DFT results

The (001) surface of UTcC2 (space group Pnma) (5.5 Å film) was studied in HSEsol (remark: doubtful: it includes the strain energy of another functional's geometry), where its surface energy γ equals 3.12 J m⁻².
A neutral Cd-on-Te antisite defect (Cd(Te)) (next to 3 Cd and 3 Pb) in CdPb3Te4 (space group R-3m) (32-site supercell, all Δμ = 0 relative to the elemental phases) was studied in SOGGA (remark: doubtful: it includes the strain energy of another functional's geometry), where its energy of formation equals 1.84 eV.
The (110) surface plane of AuLiS2 (space group C2/m) (12.6 Å thick film) was studied in HSE06 hybrid DFT, where its VBM depth below vacuum equals 5.91 eV.
Within MS0, the (001) surface plane of BrF2NaSn (space group P2_1/m) (7.7 Å thick film) is found to have a calculated minimum direct band gap of 3.977 eV.
The (010) surface plane of BaCs2S4Sn2 (space group C2/m) (8.3 Å thick film) was studied in HISS, where its VBM depth below vacuum equals 3.96 eV.
Co5IrPtRhRu2 (space group Cm) was studied in MACE-MPA-0 (machine-learned potential), where its formation energy per atom equals 0.09 eV atom⁻¹.
Within r2SCAN meta-GGA, the (11-20) surface of InGaNAs (space group P3m1) (5.6 Å film) is found to have a ⟨d_NN⟩ of 2.074 Å, a slab thickness between the outermost nuclei of 4.566 Å and a minimum nearest-neighbour distance of 1.842 Å.
Within DFT-LDA, the (110) surface of SrZrPd2 (space group P4/mmm) (7.2 Å film) (remark: doubtful) is found to have a work function Φ of 2.48 eV.
Within DFT-LDA, Ni incorporated on the W sublattice (Ni(W)) in 2H-tungsten(IV) selenide (substitution level 1/18) (remark: doubtful: the moment doesn't fit the electron count, so bands are partly filled on this k-mesh) is found to have a net magnetic moment of the simulation cell (spin only) of 3.496 μB and a max. atomic spin moment m_s of 1.039 μB.
B3ReU (space group P6_3/mmc) was studied in r²SCAN+SOC, where its density of states within about 0.4 eV of the Fermi energy equals 0.669 states/eV per atom.
Li2HfTiRh2Pb2 (space group P-4m2) was studied in r2SCAN meta-GGA, where its mean atomic volume equals 16.6 Å3/atom.
La2O6VZn (space group R-3) was studied in PBEsol+DMFT, where its largest persistent d-electron local moment in the paramagnet equals 0.977 μB and its maximum equal-time d-shell moment equals 1.530 μB.